DFT results

When the etch step (*Br)2(*O)2HfBr2 → the surface without it + HfBr4(g) (HfBr4 leaving; once the site has reacted with 4 HBr) on clean amorphous HfO$_2$ surface (in-plane supercell area: 1.19 nm2) is calculated with ωB97M-V//r2SCAN+rVV10 (remark: not checked against measurements; a lower path may exist; it's only for a move to another site; one patch of a glass that a learned potential made; the saddle may be that of another motion), the E$_{TS}$ − E$_{intermediate}$ is 0.68 eV and the E$_a$,reverse relative to an intermediate is 0.96 eV.
When the reaction Cl* + SiMe3(NMe2) → NMe2* + SiMe3Cl (SiMe3(NMe2) = (dimethylamino)trimethylsilane) on Si(100) (2×1) reconstructed surface with every dimer atom capped by one Cl (1.18 nm² periodic slab model) is calculated with HSE06-D3(BJ)//r2SCAN+rVV10 (remark: r2SCAN+rVV10 missed its lab check on barriers; a higher saddle may lie on the way), the barrier height measured from the adsorbed state is 1.85 eV and the transition-state level, with the zero of energy at the separated reactants is 1.36 eV.
When the reaction AsH3(g) + Cl* → AsH2* + HCl(g) (exchange with a surface group; the molecule's H atom bonds to the surface group's Cl atom, and the rest of the molecule stays on the surface) at a surface In atom on otherwise adsorbate-free InP(001) in the 2×4 mixed-dimer structure (H on an adjacent P, 2.77 nm² surface cell) is calculated with RPBE//r2SCAN+rVV10 (remark: not checked against measurements; the barrier may be largely the molecule's release from another site), the ΔE‡ (from the adsorbed state) is 0.89 eV, the ΔE‡ measured from the infinitely separated reactants is 0.91 eV, the energy barrier of the reverse surface reaction, from adsorbed products is 0.02 eV and the energetic span of the reaction path, desorption included (largest rise from any state to a later one) is 0.97 eV.
When the reaction HfCp2Me2 → Hf(C5H5)2Me* + Me* (HfCp2Me2 = bis(cyclopentadienyl)dimethylhafnium) on amorphous Ta2O5 with 4.7 OH per nm² (1.27 nm² cell) is calculated with r2SCAN+rVV10 (remark: this method missed its lab check on barriers; one patch of a glass that a learned potential made; the slab has a lower form), the barrier height measured from the adsorbed state is 0.79 eV and the transition-state level, with the zero of energy at the separated reactants is -0.60 eV.
When the etch step (*O)3SiF + CHF3(g) → (*O)2SiF2 + *OCHF2 (CHF3 breaking the Si-O back bond) on α-cristobalite SiO$_2$ cut along the (101) plane and hydroxylated to 4.9 Q³ Si–OH groups per nm² (lateral cell size: 1.63 nm²) is calculated with r2SCAN+rVV10 (remark: this method missed its lab check on barriers), the barrier height ΔE‡ above the adsorbed pre-reaction complex is 2.80 eV, the transition-state energy minus the sum of the isolated reactant energies is 2.41 eV, the reverse barrier is 2.12 eV and the overall reaction barrier, taken as the greatest climb from any state to one after it is 2.80 eV.
We ran r2SCAN+rVV10 on the etch step *CoCl2 + *Cl → CoCl3(g) (the Co is an adatom, and takes Cl from the terrace) on Co(0001) with 7.1×10¹⁴ Cl/cm² on its terrace (in-plane supercell area: 0.84 nm2) (remark: not checked against measurements) and found that its activation barrier from the start of the path is 0.05 eV and its transition-state energy relative to the adsorbed products is 0.18 eV.
We ran r2SCAN+rVV10 on the reaction OH* + BuSH → SBu* + H2O (BuSH = butanethiol) on OH- and NH-terminated β-Si$_3$N$_4$(0001) (6.0 OH/nm², 6.0 NH/nm²) (1.50 nm² periodic slab model) (remark: this method missed its lab check on barriers; the slab has a lower form) and found that its barrier height measured from the adsorbed state is 2.43 eV and its transition-state level, with the zero of energy at the separated reactants is 1.81 eV.
When the reaction Hhfac → C5HF6O2* + H* (by C-H scission; Hhfac = hexafluoroacetylacetone (enol)) on clean (0001) facet of Ru (1.01 nm² periodic slab model) is calculated with RPBE//r2SCAN+rVV10 (remark: r2SCAN+rVV10 missed its lab check on barriers), the barrier height measured from the adsorbed state is 0.64 eV and the transition-state level, with the zero of energy at the separated reactants is 0.64 eV.